Simulation summary

Task: estimate the LAK on r2SCAN geometries result for an O atom (bonded to 1 In and 2 Ga; 3.72 Å from the defect) at interstitial H (charge -1; as H on metal; nearest metals Ga at 1.5 Å, Ga at 2.5 Å, Ga at 2.7 Å, In at 2.9 Å and In at 3.2 Å) in a-InGaZnO (In:Ga:Zn = 2:3:1) (remark: such values missed their lab check; a learned potential made the glass; usually not the lowest form at this charge).
Answer: ¹⁷O quadrupole coupling constant (C_Q) 5.34 MHz

Task: estimate the r2SCAN meta-GGA result for an O atom (bonded to 2 In and 1 Ga; 3.81 Å from the defect) at an O vacancy holding one H (charge -1; as H on metal; the missing O was bonded to 1 In and 2 Ga; nearest metals Ga at 1.9 Å, In at 2.0 Å, Ga at 2.5 Å, Zn at 2.7 Å and In at 3.1 Å) in a-InGaZnO (In:Ga:Zn = 1:2:1) (remark: such values missed their lab check; a learned potential made the glass; metals trap two of the electrons, and in HSE06 such forms are almost never as stable as charge +1; includes a lasting rearrangement of the glass).
Answer: ¹⁷O quadrupole coupling constant (C_Q) 5.17 MHz and EFG asymmetry parameter η 0.30

Q: What does LAK on r2SCAN geometries give for an O atom (bonded to 2 Ga and 1 Zn; 2.86 Å from the defect) at interstitial H (charge -1; as H on metal; nearest metals Zn at 1.7 Å, Zn at 1.8 Å, Ga at 3.1 Å, Zn at 3.1 Å and Ga at 3.2 Å) in a-InGaZnO (In:Ga:Zn = 3:2:1) (remark: such values missed their lab check; a learned potential made the glass; usually not the lowest form at this charge)?
A: The ¹⁷O quadrupole coupling constant (C_Q) is 4.75 MHz.

Task: estimate the LAK on r2SCAN geometries result for an O atom (bonded to 1 In, 1 Ga and 2 Zn; to 1 Ga and 2 Zn without the defect; 2.73 Å from the defect) at an O vacancy holding one H (charge +1; as H on metal; the missing O was bonded to 2 In and 2 Zn; nearest metals In at 1.9 Å, Zn at 2.0 Å, Zn at 2.4 Å, In at 2.6 Å and Ga at 3.5 Å) in amorphous In-Ga-Zn oxide (In:Ga:Zn = 5:1:3) (remark: such values missed their lab check; a learned potential made the glass).
Answer: ¹⁷O quadrupole coupling constant (C_Q) 2.44 MHz

Task: estimate the r2SCAN meta-GGA result for an O atom (bonded to 4 In; 3.53 Å from the defect) at interstitial H (charge +1; as a hydroxyl; nearest metals In at 2.5 Å, Ga at 2.6 Å, In at 2.7 Å, In at 2.7 Å and In at 2.7 Å) in a-InGaZnO (In:Ga:Zn = 3:1:1) (remark: such values missed their lab check; a learned potential made the glass).
Answer: ¹⁷O quadrupole coupling constant (C_Q) -2.88 MHz and EFG asymmetry parameter η 0.81

Q: What does r2SCAN meta-GGA give for an O atom (bonded to 2 In and 2 Zn; 2.60 Å from the defect) at interstitial H (charge -1; as a hydroxyl; nearest metals Zn at 2.4 Å, Zn at 2.7 Å, Zn at 2.7 Å, In at 2.8 Å and In at 2.9 Å) in amorphous In-Zn oxide (In:Zn = 2:1) (remark: such values missed their lab check; a learned potential made the glass; it may ionize in a larger cell; metals trap two of the electrons, and in HSE06 such forms are almost never as stable as charge +1; includes a lasting rearrangement of the glass)?
A: The ¹⁷O quadrupole coupling constant (C_Q) is -2.57 MHz and the EFG asymmetry parameter η is 0.68.

Q: What does LAK on r2SCAN geometries give for an O atom (bonded to 3 Ga at 1.85 to 2.02 Å) in amorphous In-Ga oxide (In:Ga = 1:2) (defect-free, quenched sample 5) (remark: such values missed their lab check; a learned potential made the glass)?
A: The ¹⁷O quadrupole coupling constant (C_Q) is 4.83 MHz.

Task: estimate the r2SCAN with semicore states result for an O atom (bonded to 3 Ga at 1.84 to 1.92 Å) in amorphous Ga-Zn oxide (Ga:Zn = 5:1) (defect-free, quenched sample 4) (remark: such values missed their lab check; a learned potential made the glass).
Answer: ¹⁷O quadrupole coupling constant (C_Q) 6.28 MHz

Task: estimate the LAK on r2SCAN geometries result for an O atom (bonded to 4 In at 2.13 to 2.25 Å) in amorphous InGaO_x (In/Ga = 2/1) (defect-free, quenched sample 5) (remark: such values missed their lab check; a learned potential made the glass).
Answer: ¹⁷O quadrupole coupling constant (C_Q) -1.69 MHz

Q: What does r2SCAN with semicore states give for an O atom (bonded to 1 Ga and 3 Zn at 1.87 to 2.12 Å) in amorphous GaZnO_x (Ga/Zn = 1/5) (defect-free, quenched sample 5) (remark: such values missed their lab check; a learned potential made the glass)?
A: The ¹⁷O quadrupole coupling constant (C_Q) is -3.03 MHz.

Task: estimate the LAK on r2SCAN geometries result for an O atom (bonded to 3 In and 1 Ga; to 2 In and 1 Ga without the defect; 2.56 Å from the defect) at an O vacancy holding one H (charge +1; as H on metal; the missing O was bonded to 3 In and 1 Ga; nearest metals Ga at 2.0 Å, In at 2.1 Å, In at 2.2 Å, In at 2.4 Å and In at 3.6 Å) in amorphous InGaO_x (In/Ga = 3/1) (remark: such values missed their lab check; a learned potential made the glass).
Answer: ¹⁷O quadrupole coupling constant (C_Q) 2.66 MHz

Task: estimate the HSE06 on r2SCAN geometries result for an O atom (bonded to 2 Ga and 1 Zn; 3.06 Å from the defect) (the lower in coupling of 2 such) at interstitial H (charge +1; as a hydroxyl; nearest metals Zn at 2.4 Å, Zn at 2.5 Å, Ga at 2.6 Å, Zn at 2.7 Å and Ga at 3.4 Å) in amorphous GaZnO_x (Ga/Zn = 1/2) (remark: such values missed their lab check; a learned potential made the glass; includes a lasting rearrangement of the glass).
Answer: ¹⁷O quadrupole coupling constant (C_Q) 4.39 MHz